First-principles data

We ran B3LYP-D4/C-PCM on the third saddle point along the reaction path for Ti–O bond rupture by H3PO4 in water-solvated TiF3-OTi(OH)3 (cluster model for TiO2) (3 further explicit waters, etchant at 1 mol/L, a path on which the metal first binds the new group; at this point: Ti-O breaks) and found that its imaginary frequency (absolute value) is 57 cm⁻¹.
When the transition state of the gas-phase abstraction Sb(N(CH3)2)3 + CH3 → Sb(CH3NCH2)(N(CH3)2)2 + CH4 (doublet PES) is calculated with ωB97X-D3(BJ), the imaginary frequency ν‡ (absolute value) is 1434 cm⁻¹, the sum of Hirshfeld charges on the atoms of the first reactant is 0.06 e and the sum of atomic spin populations over the first reactant is 0.45.
When the transition state of the gas-phase reaction Ru(cyclo[CHCHCHCHN])(EtCp) + SiH(OSiH3)3 → RuH(cyclo[CHCHCHCHN]) + Si(OSiH3)3(cyclo[C(CH2CH3)CHCHCHCH]) (singlet path, step 2 of 2; second reactant: a molecular model of a hydride; surface modeled: silica) is calculated with ωB97X-D3(BJ), the imaginary frequency ν‡ (absolute value) is 140 cm⁻¹, the bond length d_Ru–Si of the additional bond between the two reacting species is 2.67 angstrom, the Mayer bond order for the additional inter-reactant Ru-Si bond is 0.34 and the sum of Hirshfeld charges on the atoms of the first reactant is 0.36 e.
We ran ωB97X-D3(BJ) on the saddle point for the gas-phase SiHCl(CH3)2 + HCl → SiHCl2CH3 + CH4 protonolysis reaction (singlet reaction channel) and found that its imaginary frequency ν‡ (absolute value) is 481 cm⁻¹, its bond length d_Si–H of the additional bond between the two reacting species is 1.80 angstrom, its Mayer bond order for the additional inter-reactant Si-H bond is 0.17 and its sum of Hirshfeld charges on the atoms of the first reactant is 0.23 e.
When the transition state of the gas-phase ligand exchange Cu(dmap)2 + BCl3 → Cu(dmap)Cl + BCl2OCH(CH2N(CH3)2)(CH3) (doublet path; dmap: 1-dimethylamino-2-propoxide) is calculated with ωB97X-D3(BJ), the imaginary frequency ν‡ (absolute value) is 78 cm⁻¹, the sum of Hirshfeld charges on the atoms of the first reactant is 0.38 e and the sum of atomic spin populations over the first reactant is 0.96.
We ran ωB97X-D3(BJ) on the first-order saddle point on the gas-phase ligand-exchange pathway from MoO2I2 + BCl3 to MoO2ClI + BCl2I (reaction step 1 of 2 on the singlet potential energy surface) and found that its imaginary frequency ν‡ (absolute value) is 63 cm⁻¹ and its sum of Hirshfeld charges on the atoms of the first reactant is 0.14 e.
When the transition state of the gas-phase abstraction Ru(cod)(CO)3 + H → Ru(cyclo[CH2CH2CHCHCH2CHCHCH])(CO)3 + H2 (doublet path; cod: 1,5-cyclooctadiene) is calculated with ωB97X-D3(BJ), the imaginary frequency ν‡ (absolute value) is 1314 cm⁻¹, the sum of Hirshfeld charges on the atoms of the first reactant is 0.05 e and the sum of atomic spin populations over the first reactant is 0.50.
We ran ωB97X-D3(BJ) on the saddle point for the gas-phase WBr5 + PH3 → W(PH2)Br4 + HBr protonolysis reaction (doublet PES) and found that its imaginary frequency ν‡ (absolute value) is 477 cm⁻¹, its sum of Hirshfeld charges on the atoms of the first reactant is -0.06 e and its sum of atomic spin populations over the first reactant is 1.02.
We ran ωB97X-D3(BJ) on the transition structure for RhH(CH2CHCH2)Br(CO)2 formation from Rh(CH2CHCH2)(CO)2 and HBr by gas-phase oxidative addition (singlet reaction channel) and found that its imaginary frequency ν‡ (absolute value) is 112 cm⁻¹ and its sum of Hirshfeld charges on the atoms of the first reactant is 0.10 e.
We ran ωB97X-D3(BJ) on the proton-transfer transition state of the gas-phase ligand exchange HfI4 + CH3C(O)OH → Hf(CH3C(O)O)I3 + HI (singlet reaction channel) and found that its imaginary frequency ν‡ (absolute value) is 820 cm⁻¹ and its sum of Hirshfeld charges on the atoms of the first reactant is -0.06 e.
We ran ωB97X-D3(BJ) on the saddle point for the gas-phase TiBr2I2 + HI → TiBrI3 + HBr protonolysis reaction (singlet reaction channel) and found that its imaginary frequency ν‡ (absolute value) is 546 cm⁻¹ and its sum of Hirshfeld charges on the atoms of the first reactant is -0.07 e.
We ran ωB97X-D3(BJ) on the first-order saddle point on the gas-phase ligand-exchange pathway from HfI4 + GeH4 to HfHI3 + GeH3I (singlet reaction channel) and found that its imaginary frequency ν‡ (absolute value) is 180 cm⁻¹, its bond length d_Hf–Ge of the additional bond between the two reacting species is 2.87 angstrom, its Mayer bond order for the additional inter-reactant Hf-Ge bond is 0.36, its bond length d_Hf–H of the additional bond between the two reacting species is 2.28 angstrom, its Mayer bond order for the additional inter-reactant Hf-H bond is 0.18 and its sum of Hirshfeld charges on the atoms of the first reactant is -0.10 e.